Computed values

Task: estimate the BEEF-vdW result for ScSbTe (010) (Pnma) (film 8.1 angstroms in thickness) (remark: doubtful: it includes the strain energy of another functional's geometry).
Answer: surface formation energy 0.69 J m⁻²

Task: estimate the rev-vdW-DF2 result for intermetallic YNiAl3 (010) (Pnma) (film 8.0 angstroms in thickness) (remark: doubtful: it includes the strain energy of another functional's geometry).
Answer: surface formation energy 1.66 J m⁻²

Q: What does DFT-PBEsol give for intermetallic VFePtPd (100) (I-4m2) (film 7.5 angstroms in thickness) (remark: doubtful)?
A: The surface formation energy is 2.53 J m⁻².

Q: What does PET-MAD-S 1.6 (machine-learned potential) give for the (100) surface of SrS3 (P-421m) (10.0 Å film)?
A: The surface formation energy is 0.42 J m⁻².

Q: What does PET-MAD-S 1.6 (machine-learned potential) give for Ta2Nb2CN (11-20) (P3m1) (film 4.7 angstroms in thickness)?
A: The surface formation energy is 3.17 J m⁻².

Q: What does DFT-PBEsol give for intermetallic TiNi2CuAl2 (010) (Amm2) (film 8.5 angstroms in thickness)?
A: The surface formation energy is 1.65 J m⁻².

Q: What does DFT-r2SCAN give for the (11-20) surface plane of titanium vanadium aluminum nitride (Ti3VAl2N2) (P3m1) (film 4.4 angstroms in thickness)?
A: The surface formation energy is 2.30 J m⁻².

Task: estimate the DFT-r2SCAN result for intermetallic WRh3 (311) (Pm-3m) (film 10.4 angstroms in thickness).
Answer: surface formation energy 2.85 J m⁻²